r2SCAN+D3(BJ) gives trigonal AlGa₄In₃Se₈ [P3m1, no. 156] (remark: doubtful: it includes the strain energy of another functional's geometry) a heat of formation of -0.7 eV/atom.
SevenNet-0 (machine-learned potential) predicts that rhombohedral CdHgSTe [R3m, no. 160] has a heat of formation of -0.3 eV/atom.
DFT-PBEsol predicts that hexagonal Mn₃O₈Zn₂ [P6₃mc, no. 186] has a heat of formation of -1.7 eV/atom.
DFT-PBE gives tetragonal NbP [I4₁md, no. 109] (remark: doubtful: it includes the strain energy of another functional's geometry) a heat of formation of -1.0 eV/atom.
DFT-PBEsol predicts that monoclinic BrCl₃Li₄ [C2/m, no. 12] has a heat of formation of -1.8 eV/atom.
PBEsol+D3(BJ) gives orthorhombic Bi₂Na₂S₃Se [Imm2, no. 44] (remark: doubtful: it includes the strain energy of another functional's geometry) a heat of formation of -0.8 eV/atom.
DFT-PBE predicts that triclinic Nb₂O₈TaV [P-1, no. 2] has a heat of formation of -2.6 eV/atom.
DFT-r2SCAN predicts that cubic Cu₃TaTe₄ [P-43m, no. 215] (remark: doubtful: it includes the strain energy of another functional's geometry) has a heat of formation of -0.3 eV/atom.
PBE+D3(BJ) predicts that monoclinic InSb₃Te₆ [Pm, no. 6] has a heat of formation of -0.2 eV/atom.
DFT-PBE gives orthorhombic PtSi₂Ti [Pmc2₁, no. 26] a heat of formation of -0.6 eV/atom.
rVV10 predicts that trigonal Mo₂SeTe₇V₂ [P3m1, no. 156] has a heat of formation of -0.3 eV/atom.
DFT-PBE predicts that monoclinic GeSi₃Sn₂ [Cm, no. 8] has a heat of formation of 0.1 eV/atom.
r2SCAN+rVV10 gives monoclinic Se₄SnTi [P2₁/m, no. 11] (remark: doubtful: it includes the strain energy of another functional's geometry) a heat of formation of -0.8 eV/atom.
PBE+D3(BJ) gives AlBiO3 [R-3] (remark: doubtful: it includes the strain energy of another functional's geometry) a heat of formation of -2.1 eV/atom.
DFT (LDA) gives orthorhombic HfO₄W [Pmn2₁, no. 31] (remark: doubtful: it includes the strain energy of another functional's geometry) a heat of formation of -3.0 eV/atom.
PET-OMat-S (machine-learned potential) predicts that Al3InB2N6 [P1] has a heat of formation of -0.9 eV/atom.